{"compound": "Pd6Sn2Si", "space_group": "P-62m", "method": "r2SCAN meta-GGA", "elastic constant (C11) [GPa]": 232, "elastic constant (C12) [GPa]": 131, "elastic constant (C13) [GPa]": 135, "elastic constant (C33) [GPa]": 167, "elastic constant (C44) [GPa]": 69.0}
{"compound": "LaY5Au4", "space_group": "P4/mmm", "method": "r2SCAN meta-GGA", "states at the Fermi level per eV per atom of its element (La 5d)": 1.64, "states at the Fermi level per eV per atom of its element (La 4f)": 0.16, "states at the Fermi level per eV per atom of its element (Y 4d)": 0.76, "states at the Fermi level per eV per atom of its element (Au 5d)": 0.079}
{"compound": "Ru2GeSi", "space_group": "P4/mmm", "method": "r2SCAN meta-GGA", "reflectance (450 nm) [%]": 48, "reflectance (550 nm) [%]": 42, "reflectance (633 nm) [%]": 41, "reflectance (650 nm) [%]": 41}
{"compound": "sodium triniobate (NaNb3O8)", "space_group": "Ibam", "method": "r2SCAN meta-GGA", "electron mass (along a) [m_e]": 0.89, "electron mass (along b) [m_e]": 2.0, "electron mass (along c) [m_e]": 5.3}